diffusion of the interstitial B along the (211) twin boundary in C11b MoSi2 by DFT-r2SCAN (remark: not checked against measurements; some host atoms leave their sites in the lowest form) → activation energy for migration along [1-20] 1.18 eV, activation energy for migration along [21-5] 1.18 eV, lowest-direction migration energy relative to bulk -0.97 eV, migration barrier in the easiest direction minus the bulk's, plus the segregation energy -2.17 eV
RhAl in Pm-3m, #221, vacancy-mediated migration of La, Rh-site substitutional–vacancy pair, vacancy also on the Rh site by PBEsol on r²SCAN geometries (remark: not checked against measurements; an upper bound; activation energies built on it missed their lab check) → Em (3D) 3.33 eV, highest saddle-point energy for solute jumps, relative to the most stable solute–vacancy pair 0.59 eV
zinc blende GaP, diffusion of Ga-site Sn via Ga vacancies, path: the lowest for long-range travel, charge -2 by DFT-PBEsol (remark: not checked against measurements) → diffusion energy barrier 2.04 eV
Ta5N6 in P63/mcm, In migration by the interstitial mechanism by RPBE on r²SCAN geometries (remark: not checked against measurements; a lower path may be missing; may be a little too low, as the path may rely on the cell's periodic images) → Em (3D) 5.86 eV, solution energy at the highest saddle point, relative to bulk In 11.05 eV, migration barrier for purely interstitial diffusion, without occupying a host lattice site 13.24 eV
AuAl2 in Fm-3m, Sb migration by the vacancy mechanism, on Al's site, paired with a vacancy of Al by optB86b-vdW on r²SCAN geometries (remark: not checked against measurements; activation energies built on it missed their lab check) → Em (3D) 0.98 eV, highest saddle-point energy for solute jumps, relative to the most stable solute–vacancy pair 0.98 eV
the Si adatom on Si-terminated C40 VSi2(10-10), top atoms shifted to the lowest form found in the cut's own cell by DFT-PBEsol (remark: the same calculation in r2SCAN missed its lab check on pure metals' adatoms; its lowest form is Si vacancy plus 2 × Si adatom; this form of the face wouldn't be stable in equilibrium) → Em (∥ [010]) 0.87 eV, migration barrier along [010] relative to the lowest metastable state on the path 0.71 eV, energy of the saddle point for diffusion in the [010] direction with respect to the unreconstructed defect 0.66 eV
RhSi in Pnma, #62, vacancy-mediated migration of Zn, substitutional on the Si site, paired with a Si vacancy, b < a < c setting by PBEsol on r²SCAN geometries (remark: not checked against measurements; activation energies built on it missed their lab check) → Em along [010] 0.75 eV, Em (3D), upper bound 1.87 eV, highest saddle-point energy for solute jumps, relative to the most stable solute–vacancy pair 0.66 eV
diffusion of the pair of substitutional Al and a vacancy on Ta sites along the (10-11) twin boundary in WC-type TaN by RPBE (remark: not checked against measurements) → activation energy for migration along [1-210] 2.54 eV, activation energy for migration along [10-1-2] 3.66 eV
diffusion of the N vacancy along the Σ3 (112)[1-10] symmetric tilt grain boundary in rock-salt TiN by RPBE (remark: not checked against measurements) → activation energy for migration along [1-10] 2.05 eV, activation energy for migration along [11-1] 3.39 eV, lowest-direction migration energy relative to bulk -1.28 eV, migration barrier in the easiest direction minus the bulk's, plus the segregation energy -1.63 eV
diffusion of the interstitial O along the coincidence interface of tetragonal WSi2(110) with Si-terminated 3C-SiC(111), surface cell ratio 4:9, misorientation 0.2°, ε1 = -1.7% and ε2 = -2.5% in SiC by DFT-PBEsol (remark: the same calculation in r2SCAN missed its lab check; an idealized interface) → activation energy for migration along [-111] 1.90 eV, migration activation energy in-plane, at right angles to [-111] 1.90 eV, lowest-direction migration energy relative to bulk 0.94 eV, migration barrier in the easiest direction minus the bulk's, plus the segregation energy -3.20 eV
cubic GaAs, interstitial S (S_i) diffusion, path: the lowest for long-range travel, charge 0 by DFT-PBEsol → diffusion energy barrier 0.70 eV
boundary diffusion of the substitutional-Co/Al-site-vacancy pair along the Σ3 (111) symmetric tilt boundary with [1-10] tilt axis in CsCl-type IrAl by RPBE (remark: not checked against measurements; the defect probably lies lower away from the boundary) → activation energy for migration along [1-10] 0.94 eV, activation energy for migration along [11-2] 0.94 eV
Mo in Im-3m, Ir migration by the vacancy mechanism, on Mo's site, paired with a vacancy of Mo by optB86b-vdW on r²SCAN geometries (remark: not checked against measurements) → Em (3D) 1.10 eV, highest saddle-point energy for solute jumps, relative to the most stable solute–vacancy pair 0.93 eV, solute–vacancy binding energy (positive = attractive) 0.51 eV
Ru2Al3 in I4/mmm, #139, vacancy-mediated migration of Pt, Ru-site substitutional–vacancy pair, vacancy also on the Ru site by DFT-r2SCAN (remark: not checked against measurements; an upper bound; activation energies built on it missed their lab check) → migration barrier within the (001) plane 3.42 eV, Em (3D), upper bound 6.95 eV, highest saddle-point energy for solute jumps, relative to the most stable solute–vacancy pair 3.12 eV
diffusion of the pair of substitutional P and a vacancy on Ni sites along the Σ5 (310)[001] symmetric tilt grain boundary in CsCl-type NiAl by DFT-r2SCAN (remark: not checked against measurements; a path might leave an antisite behind; a lower path may exist) → activation energy for migration along [1-30] 4.09 eV, lowest-direction migration energy relative to bulk -0.60 eV, migration barrier in the easiest direction minus the bulk's, plus the segregation energy -2.88 eV
Ta2C in P-3m1, In migration by the interstitial mechanism by optB86b-vdW on r²SCAN geometries (remark: not checked against measurements) → migration barrier within the (001) plane 3.27 eV, Em (3D), upper bound 4.08 eV, solution energy at the highest saddle point, relative to bulk In 11.63 eV, ΔE (true interstitial − most stable form, on a host atom's site) 0.91 eV, migration barrier for purely interstitial diffusion, without occupying a host lattice site 2.92 eV
Mo2N in I41/amd, #141, interstitial Sb (Sb_i) diffusion by optB86b-vdW on r²SCAN geometries (remark: not checked against measurements; the host's order may not be its lowest; the perfect host can distort, which makes this less sure) → Em (3D) 1.71 eV, solution energy at the highest saddle point, relative to bulk Sb 8.78 eV
NbN in P-6m2, #187, interstitial Na (Na_i) diffusion by optB86b-vdW on r²SCAN geometries (remark: not checked against measurements) → Em along [001] 2.17 eV, Em (3D) 2.90 eV, solution energy at the highest saddle point, relative to bulk Na 11.97 eV
Nb2N in P-31m, #162, vacancy-mediated migration of K, Nb-site substitutional–vacancy pair, vacancy also on the Nb site by PBEsol on r²SCAN geometries (remark: not checked against measurements; activation energies built on it missed their lab check) → migration barrier within the (001) plane 4.59 eV, Em (3D), upper bound 4.80 eV, highest saddle-point energy for solute jumps, relative to the most stable solute–vacancy pair 4.00 eV
OsAl in Pm-3m, #221, vacancy-mediated migration of Li, Os-site substitutional–vacancy pair, vacancy also on the Os site by PBEsol on r²SCAN geometries (remark: not checked against measurements; an upper bound; activation energies built on it missed their lab check) → Em (3D) 3.02 eV, highest saddle-point energy for solute jumps, relative to the most stable solute–vacancy pair 1.22 eV
diffusion of the Ni self-interstitial along the coincidence interface of Si-terminated NiSi2(111) with N-terminated TiN(111), surface cell ratio 7:12, misorientation 10.9°, ε1 = -2.8% and ε2 = -2.8% in TiN by DFT-r2SCAN (remark: this method missed its lab check; an idealized interface) → activation energy for migration along [-101] 1.30 eV, activation energy for migration along [1-21] 1.30 eV
diffusion of the interstitial O along the coincidence interface of NiAl(110) with two sheets of graphene, matched at 9:20 surface cells, rotated by 30°, graphene strained by 0.8% and -1.2% by RPBE+D4 (remark: the same calculation in r2SCAN missed its lab check; an idealized interface) → activation energy for migration along [001] 0.90 eV, activation energy for migration along [1-10] 0.90 eV, lowest-direction migration energy relative to bulk 0.83 eV, migration barrier in the easiest direction minus the bulk's, plus the segregation energy -1.82 eV
Ti2CN in I41/amd, Sb migration by the interstitial mechanism, an ordered alloy by RPBE on r²SCAN geometries (remark: not checked against measurements) → migration barrier within the (001) plane 3.88 eV, Em (3D), upper bound 3.88 eV, solution energy at the highest saddle point, relative to bulk Sb 15.27 eV, ΔE (true interstitial − most stable form, on a host atom's site) 2.90 eV, migration barrier for purely interstitial diffusion, without occupying a host lattice site 1.01 eV
WC in P-6m2, Sn migration by the interstitial mechanism by optB86b-vdW on r²SCAN geometries (remark: not checked against measurements) → migration barrier within the (001) plane 2.67 eV, solution energy at the highest saddle point, relative to bulk Sn 16.24 eV
diffusion of the interstitial C along the coincidence interface of Al-terminated θ-CuAl2(001) with N-terminated WC-type TaN(0001), surface cell ratio 3:15, misorientation 15°, ε1 = 0.1% and ε2 = -3.7% in TaN by DFT-PBEsol (remark: the same calculation in r2SCAN missed its lab check; an idealized interface; metastable, as the host can rebuild around the defect) → activation energy for migration along [010] 1.34 eV, activation energy for migration along [-100] 1.34 eV, lowest-direction migration energy relative to bulk 0.62 eV, migration barrier in the easiest direction minus the bulk's, plus the segregation energy 0.10 eV
TiSi2 in Cmcm, #63, vacancy-mediated migration of Ni, substituting for Ti, with an Ti vacancy partner, cell setting a < c < b by RPBE on r²SCAN geometries (remark: not checked against measurements; activation energies built on it missed their lab check) → Em along [100] 3.50 eV, upper estimate of the hopping barrier for two-dimensional migration within the (010) plane 3.90 eV, Em (3D), upper bound 5.38 eV, highest saddle-point energy for solute jumps, relative to the most stable solute–vacancy pair 3.55 eV
MoN in Pnma, #62, interstitial Pd (Pd_i) diffusion, b < c < a by optB86b-vdW on r²SCAN geometries (remark: not checked against measurements; the perfect host can distort, which makes this less sure) → Em along [010] 2.40 eV, Em (3D) 2.69 eV, solution energy at the highest saddle point, relative to bulk Pd 9.99 eV, ΔE (true interstitial − most stable form, on a host atom's site) 1.09 eV, migration barrier for purely interstitial diffusion, without occupying a host lattice site 1.89 eV
TaB2 in P6/mmm, #191, vacancy-mediated migration of Mn, Ta-site substitutional–vacancy pair, vacancy also on the Ta site by DFT-r2SCAN (remark: not checked against measurements; the ideal crystal is unstable in this method; an upper bound; activation energies built on it missed their lab check) → migration barrier within the (001) plane 5.46 eV, Em (3D), upper bound 7.90 eV, highest saddle-point energy for solute jumps, relative to the most stable solute–vacancy pair 1.95 eV
TiSi in Pnma, #62, vacancy-mediated migration of Li, substituting for Si, with an Si vacancy partner, cell setting b < c < a by RPBE on r²SCAN geometries (remark: not checked against measurements; activation energies built on it missed their lab check) → Em along [010] 2.33 eV, upper estimate of the hopping barrier for two-dimensional migration within the (001) plane 2.66 eV, Em (3D), upper bound 2.80 eV, highest saddle-point energy for solute jumps, relative to the most stable solute–vacancy pair 2.33 eV
RuSi in Pm-3m, #221, interstitial Rh (Rh_i) diffusion by PBEsol on r²SCAN geometries (remark: not checked against measurements) → Em (3D) 0.58 eV, solution energy at the highest saddle point, relative to bulk Rh 7.51 eV
Mo3Si in Pm-3n, #223, vacancy-mediated migration of Al, Mo-site substitutional–vacancy pair, vacancy also on the Mo site by RPBE on r²SCAN geometries (remark: not checked against measurements; an upper bound; activation energies built on it missed their lab check) → Em (3D) 2.24 eV, highest saddle-point energy for solute jumps, relative to the most stable solute–vacancy pair 1.36 eV
α-CaF2, diffusion of Ca-site Ti via Ca vacancies, path: the lowest for long-range travel, charge 0 by DFT-HSE06 (remark: not checked against measurements) → diffusion energy barrier 1.65 eV